DFT results

An O atom (neighbours Ga at 1.94 Å (which has 5 O), Zn at 2.00 Å (5 O), In at 2.10 Å (5 O)) in amorphous 2:1:1 indium-gallium-zinc oxide (defect-free, quenched sample 1, 1 eV broadening, energy scale calibrated to ZnO's measured peak) was studied in r²SCAN with half a core hole (remark: not checked against measurements; a learned potential made the glass), where its peak cross-section of the O K-edge absorption (1st of 3 peaks) equals 1.08 Mb, its peak cross-section of the O K-edge absorption (2nd of 3 peaks) equals 1.01 Mb and its peak cross-section of the O K-edge absorption (3rd of 3 peaks) equals 0.67 Mb. Within r²SCAN+rVV10, a 2-atom Ta cluster on bare monoclinic HfO2(-111) (lowest heaped or upright form) (remark: the heaped form may be barely stable, or a saddle) is found to have a shortest Ta-Ta distance within the cluster of 2.34 Å, a shortest distance to a surface O atom of 2.19 Å, a net Bader charge on the cluster of 0.55 e, a net Hirshfeld spin moment on the cluster of 0.6 μB and an adhesion energy against the free cluster frozen in this shape (positive if bound) of 2.98 eV. The etch step (*Si)CF3 + HF(g) → *SiF + CHF3(g) (HF breaking the last C-Si back bond; once the site has reacted with 2 F2; C in place of the reacting Si atom) on Si(100)-(2×1), with one F on each dimer atom (1.18 nm² cell) was studied in HSE06-D3(BJ)//r²SCAN+rVV10 with a ωB97M-V cluster correction (remark: not checked against measurements), where its adsorption energy before reaction (negative if bound) equals -0.26 eV. Within LDA, ZrO2:Ce (Pca2₁, Ce on 3.12% of cation sites) (stress-free, one quasi-random Zr31CeO64 cell, uniform polarization reversal with oxygen crossing the cation planes, through Pbcm) (remark: not checked against measurements) is found to have a switching barrier of 130.8 meV per formula unit, an energy of the reversed state relative to the start, with the dopants left in place of -0.1 meV per formula unit and a spontaneous polarization (half the charge switched along c) of 67.1 μC/cm². Within transition-state theory on r²SCAN+rVV10, the reaction Ru(tmm)(CO)3 → Ru(tmm)(CO)2* + CO (Ru(tmm)(CO)3 = tricarbonyl(trimethylenemethane)ruthenium) at a full inhibitor layer of butyl(dimethylamino)dimethylsilane (bound by SiMe2(nBu)(NMe2) + H* → SiC6H15* + C2H7N; 0.7 per nm²) on methylated amorphous SiO2 with 2.8 × 10¹⁴ Si-CH3/cm² and 1.4 × 10¹⁴ OH/cm² (SiOCH model) (1.45 nm² cell, gas at 10 Pa) (remark: not checked against measurements; from a constrained structure, not a true saddle; one patch of a glass that a learned potential made; the slab may have a lower form; with estimated vibrations) is found to have a Arrhenius activation energy of the reaction from the adsorbed state (250 °C) of 2.00 eV, a log10 of the prefactor of the reaction from the adsorbed state in s⁻¹ (250 °C) of 13.1, a log10 of the rate constant of the reaction from the adsorbed state in s⁻¹ (250 °C) of -6.2, a log10 of the reverse rate constant in s⁻¹ (250 °C) of 12.5 and a log10 of the reaction probability per collision (250 °C) of -19.3. Within HSE06-D3(BJ)//r²SCAN+rVV10, an inhibitor layer of acetic acid (bound by AcOH + OH* → C2H3O2* + H2O) on Cu2O(100) with 5.6 bridging OH/nm² (model of native copper oxide) (1.43 nm² cell) (remark: r2SCAN+rVV10 missed its lab check on layers' densities and losses) is found to have a saturation coverage (until sites run out or further molecules gain over 0.7 eV less than the first) of 5.6 molecules per nm². Within transition-state theory on optB88-vdW//r²SCAN+rVV10, tetrakis(dimethylamido)hafnium adsorbed on a full inhibitor layer of butanethiol (bound by BuSH → C4H9S* + ½ H2; 5.6 per nm²), less one molecule per cell, on bare Cu(110) (1.08 nm² cell) (remark: not checked against measurements; with estimated vibrations) is found to have a Arrhenius activation energy of molecular desorption (250 °C) of 0.91 eV, a log10 of the rate constant of molecular desorption in s⁻¹ (150 °C) of 8.2, a log10 of the rate constant of molecular desorption in s⁻¹ (250 °C) of 10.3 and a log10 of the rate constant of molecular desorption in s⁻¹ (350 °C) of 11.7. Within rev-vdW-DF2//r²SCAN+rVV10, the reaction Zn* + MoF6(g) → [1 Mo in Zn's place, with 4 F adsorbed]* + ZnF2(g) at a top Zn atom (originally bonded to 3 O) on bare wz-ZnO(10-10) (1.34 nm² cell) (remark: not checked against measurements) is found to have a reaction energy of the conversion of -1.27 eV.